DFT results

When orthorhombic GaCsOS (space group Pmm2) is calculated with WC, the V/N is 23.2 A^3/atom.